Calculated properties

gas-phase ion-pair formation e⁻ + GaH2(OiPr) → GaH2⁻ + OiPr⁺ (rearranged) + e⁻ | r2SCAN-D4//ωB97X-D3(BJ) (remark: not checked against measurements) | thermochemical threshold energy at 0 K: 8.47 eV
4H-SiC(0001) with 1 ML of H atop the surface Si atoms, band of the Si-H stretch of SiH bonded to three C (3 modes per cell) at the reacting site after the step Si-H* + SiMe3(NMe2) → Si-SiMe3* + HNMe2, 1.0 nm² supercell | r2SCAN+rVV10 (remark: the product may have lower forms) | harmonic wavenumber (intensity-weighted mean): 2289 cm-1 | anharmonic wavenumber (Morse estimate): 2220 cm-1 | harmonic wavenumber with D in place of H: 1644 cm-1
gas-phase dissociation Mo(O)MeCl → MoMeCl + O | B2GP-PLYP-D3(BJ)//ωB97X-D3(BJ) (remark: not checked against measurements) | bond dissociation energy at 0 K: 6.88 eV
reaction of NbF5 with HI to form NbF4I and HF in the gas phase | ωB97M-V//ωB97X-D3(BJ) (remark: this method missed its lab check on transition metals' reaction enthalpies) | reaction enthalpy at 298 K: 49.9 kJ/mol | Gibbs energy of reaction at 100 °C and 1 bar: 47.8 kJ/mol | Gibbs energy of reaction at 200 °C and 1 bar: 47.5 kJ/mol | Gibbs energy of reaction at 300 °C and 1 bar: 47.1 kJ/mol | Gibbs energy of reaction at 400 °C and 1 bar: 46.7 kJ/mol
a free-standing (001) film of 6 cation layers cut from anatase (I41/amd) TiO2, at +2% biaxial strain, bare | one-shot HSE06 on r2SCAN+rVV10 orbitals and geometries (remark: this method missed its lab check; the k-mesh can miss a band edge) | ionisation energy (from the bulk band edge, mean of both faces): 7.76 eV
amorphous InGaZnO4 (cooled at 270 K/ps), O atom (neighbours Ga at 1.78 Å (which has 4 O), Zn at 1.89 Å (4 O), Zn at 1.96 Å (6 O); 3.32 Å from the defect) at an O vacancy (charge +2; the missing O was bonded to 1 Ga and 2 Zn; nearest metals Ga at 2.0 Å, Ga at 3.0 Å, Zn at 3.0 Å, Zn at 3.0 Å and Ga at 3.1 Å) | r²SCAN (remark: not checked against measurements; a learned potential made the glass; includes a lasting rearrangement of the glass; without the cell's charged background, about 0.2 eV higher per unit of positive charge; with the core hole its sign may differ) | initial-state O 1s binding-energy shift (relative to its element's mean in the defect-free film): 0.27 eV | initial-state O 1s binding-energy shift (relative to the same atom without the defect): 0.45 eV
the reactant complex of the gas-phase protolysis MoOF4 + N2H4 → MoO(NH2NH)F3 + HF, singlet | ωB97X-D3(BJ) | Mo-F distance (bond that the reaction breaks): 1.86 Å | Mo-F Mayer bond order (bond that the reaction breaks): 0.87 | H-N distance (bond that the reaction breaks): 1.02 Å | H-N Mayer bond order (bond that the reaction breaks): 0.99 | Mo-N distance (bond that the reaction forms): 2.39 Å | Mo-N Mayer bond order (bond that the reaction forms): 0.44
hydroxylated monoclinic HfO2(-111) surface (2.3 terminal OH/nm², 2.3 bridging OH/nm²), surface O atom (bonded to 2 H and Hf; donating an H bond to Cl; 0.2 Å above the adsorbate-free surface's top heavy atom) beside reacted Si2Cl6 (split into Cl5Si2 (on Hf and O) and Cl (on Hf)), surface concentration Γ = 0.76 nm⁻² | r2SCAN+rVV10 (remark: other products may be lower) | bond length O-H: 0.97 Å | bond length O-Hf: 2.24 Å | hydrogen-bond length from H to its acceptor (donated to Cl): 2.18 Å
an O vacancy with added 2 F near the interface of amorphous Al2O3 on bixbyite In2O3(001), 1.2 Å into the amorphous Al2O3 from interface 1 | HSE (remark: one site in one model; a lower structure may be missing; not checked against measurements) | binding energy (positive if bound) relative to 2 separate atoms of interstitial F 5.2 Å into the amorphous Al2O3 (Fermi level at the VBM of bixbyite In2O3): -0.97 eV | binding energy (positive if bound) relative to 2 separate atoms of interstitial F 5.2 Å into the amorphous Al2O3 (Fermi level at mid-gap of bixbyite In2O3): 1.73 eV | binding energy (positive if bound) relative to 2 separate atoms of interstitial F 5.2 Å into the amorphous Al2O3 (Fermi level at the CBM of bixbyite In2O3): 1.73 eV
bixbyite In2O3 [Ia-3], interstitial Na, chemical potentials referenced to the elemental phases | r2SCAN with HSE06 band edges (remark: a lower state may be missing; not checked against measurements) | formation energy with Fermi level in mid gap: -1.00 eV | most stable charge with Fermi level in mid gap: 1 e
bare NiSi(010), in the setting Pnma, whose b is the shortest axis versus amorphous SiO2 with 4.1 OH per nm², initial uptake of tricarbonyl(trimethylenemethane)ruthenium after the inhibitor (dimethylamino)trimethylsilane (100 Pa; a layer with a one-molecule gap in each cell wherever it stays, which leaves NiSi(010) with none), precursor at 10 Pa | transition-state theory on optB88-vdW//r2SCAN+rVV10 (no better than guessing on published processes) (remark: r2SCAN+rVV10 missed its lab check on sticking probabilities; first steps on ideal surfaces, not a film's selectivity; one patch of a glass that a learned potential made; the limits are for a further step that takes 1 s or no time; the reference surface relaxed to a lower form; the slab has a lower form; this approach missed its lab check on selectivity; uptake on NiSi(010) may be too high; uptake on SiO2 is rough) | lower limit of log10 of the uptake rate on NiSi(010) over that on SiO2 (250 °C): 10.8 | upper limit of log10 of the uptake rate on NiSi(010) over that on SiO2 (250 °C): 15.8
gas-phase dissociative ionization e⁻ + Sn(O)Me → SnMe + O⁺ + 2 e⁻ | PBE0-D3(BJ)//ωB97X-D3(BJ) (remark: not checked against measurements) | thermochemical threshold energy at 0 K: 17.47 eV
the reaction O2* → 2 O* on Ru(0001) precovered with 1.9 acac per nm², 1.59 nm² cell, acac: acetylacetonate | r2SCAN+rVV10//rev-vdW-DF2 (remark: not checked against measurements; an adsorbed state may be short-lived) | reaction energy (each species adsorbed separately): -3.53 eV
Ti_Al at the Al3Sc(111)/α-quartz SiO2(0001) coincidence interface with O-terminated SiO2, A = 0.87 nm² per solute, coincidence lattice of 3:4 surface meshes, azimuthal rotation 30°, SiO2 strained by 1.7% and 1.7% | r²SCAN (remark: not checked against measurements; an idealized interface, with no sites tried inside the SiO2; the partner has distorted; a lower structure may exist; the conductor would break within itself first; the fracture surfaces are metastable; the bare oxygen-rich face may have a lower form) | free-surface segregation energy from a substitutional site in bulk Al3Sc (negative if bound) (solute on the Al3Sc fracture surface): -0.21 eV
pair of neutral Ni and Lu atoms in vacuum, pair energy minus the sum of the isolated-atom energies, lowest state found | scalar-relativistic r2SCAN (remark: not checked against measurements) | interaction energy (0.7 Å apart): 685.7 eV | interaction energy (0.8 Å apart): 378.1 eV | interaction energy (0.9 Å apart): 215.9 eV | interaction energy (1 Å apart): 126.6 eV | interaction energy (1.1 Å apart): 74.88 eV | interaction energy (1.2 Å apart): 43.81 eV
single Pt dopant replacing a host atom 2.5 Å under the Cu(110) surface | BEEF-vdW on rescaled rev-vdW-DF2 geometries (remark: the same calculation in rev-vdW-DF2 missed its lab check on pure metals; run without spin, though it may be magnetic) | substitution energy (Pt taken from solid Pt, Cu returned to solid Cu): -0.44 eV | segregation energy (from the like site 3.7 Å deep, negative if this site is favored): 0.16 eV
Si0.5Ge0.5(100)-(2×1):Cl (1 Cl per dimer atom), reaction SiH3Me → SiH2Me* + H* (SiH3Me = methylsilane), 1.22 nm² surface unit cell | r2SCAN+rVV10 (remark: one random arrangement of the alloy) | length of the new Si-Si bond in the product: 2.36 Å | length of the new H-Ge bond in the product: 1.56 Å
trivalent germanium defect bonded to three oxygen atoms near the boundary between nitrided GeO2 and (001) germanium, 5.1 Å deep in a-GeO2, measured from interface 1 | TASK (remark: one site in one model; the same calculation in HSE06 missed its lab check) | transition level above valence band of Ge (0/-1): 0.28 eV
methylated amorphous SiO2 (a model of SiOCH), with 2.8 Si-CH3 and 1.4 OH per nm², reaction O-[C5H10F3Si]* + Ru(EtCp)2 → O-Ru(EtCp)* + [C5H10F3Si]EtCp (Ru(EtCp)2 = bis(ethylcyclopentadienyl)ruthenium) at a full inhibitor layer of (dimethylamino)dimethyl(3,3,3-trifluoropropyl)silane (bound by SiMe2(C2H4CF3)(NMe2) + H* → SiC5H10F3* + C2H7N; 0.7 per nm²), 1.45 nm² cell | HSE06-D3(BJ)//r2SCAN+rVV10 (remark: not checked against measurements; a higher saddle may lie on the way; from a constrained structure, not a true saddle; one patch of a glass that a learned potential made; the slab may have a lower form) | transition-state energy (relative to the separated reactants): 2.73 eV | activation barrier (from the adsorbed state): 3.53 eV
gas-phase reaction POCl3 + HF → POFCl2 + HCl | ωB97M(2)//PBE0-D3(BJ) | reaction enthalpy at 298 K: -51.9 kJ/mol
reaction W((CH3)3CN)* → W(CH3C(CH2)(CH3)N)* + H* on W(110) | RPBE//rev-vdW-DF2 (remark: a bond is so stretched that an adsorbate may be little more than its pieces; a ligand is bound by another atom than usual; the barrier may be far too high, as the path may not begin at the reactant's lowest pose) | activation barrier from the adsorbed reactant: 1.32 eV
β-Ga2O3, vacancy on the Ga sublattice next to Al incorporated on the Ga sublattice, charge -1, spin 1, on the Ga site with 4 O at a mean 1.84 Å and the Ga site with 4 O at a mean 1.84 Å, about C2h symmetry, nucleus: Ga with 4 O at 1.82 to 1.88 Å, 3.23 Å from the atom with the most spin, mean of 4 alike | HSE (remark: the isotropic part lacks core polarization) | isotropic ⁶⁹Ga hyperfine coupling a: -1.57 MHz | axial ⁶⁹Ga hyperfine coupling b (A∥ = a + 2b): 0.20 MHz
β-ZrF4(100), ligand transfer F* + TiCl4 → Cl* + TiFCl3, which hands Cl to a top Zr atom (originally bonded to 6 F), 1.54 nm² cell | HSE06-D3(BJ)//r2SCAN+rVV10 (remark: r2SCAN+rVV10 missed its lab check on barriers; a higher saddle may lie on the way; a lower path may exist; the saddle may be that of another motion) | activation barrier (from the adsorbed state): 0.43 eV | transition-state energy (relative to the separated reactants): -0.49 eV | reverse barrier (from the adsorbed products): 0.05 eV | overall barrier (largest rise from any state to a later one, desorption included): 0.95 eV
HfSiO4 [I41/amd], interstitial C, best-case growth conditions for incorporation, μ_C = 0 eV with the elemental standard state as zero | r2SCAN with HSE06 band edges (remark: a lower state may be missing; an unsure finite-size correction; not checked against measurements) | formation energy with Fermi level at valence band top (charge +4): -5.52 eV